Simulation summary

compound	space group	theory	result
Ag1 Cr2 K2 O8 Rb1	P-3m1	DFT-PBE	ω_max(Γ) of the simulation cell 947.1 cm^-1; mixing enthalpy with respect to P-3m1 K3AgCr2O8 and P-3m1 Rb3AgCr2O8 -5.209 meV per atom
zincblende ScN	-	MS2	ω_max(Γ) of the simulation cell 609.0 cm^-1
Cd3 Mg1 O4	Pm-3m	DFT-PBEsol	ω_max(Γ) of the simulation cell 429.5 cm^-1
Bi2 Li4 Nb1 O12 Sb1	Imm2	MACE-MPA-0+D3(BJ) (machine-learned potential)	ω_max(Γ) of the simulation cell 866.6 cm^-1; mixing enthalpy with respect to Amm2 Li2BiNbO6 and Amm2 Li2BiSbO6 5.074 meV per atom